formula  space group  system  theory  remark  result
GaZnHf2  Fm-3m, No. 225  -  LDA  -  N(E) within ~0.2 eV of EF 0.837 states/eV per atom; Fermi velocity averaged over the Fermi surface 3.725 10⁵ m/s
Au5Ru  Cmmm, No. 65  -  PBEsol  -  magnetization M 0.02 μB/atom
Mo2TaN  C2/m, No. 12  -  r2SCAN+rVV10  -  atomic volume 13.4 Å³ per atom
Fe2Ni2Ga  R-3m  on the lattice of Fe2Ni2Al  SevenNet-0 (machine-learned potential)  without LO-TO splitting  highest optical phonon frequency at Γ 238 cm^-1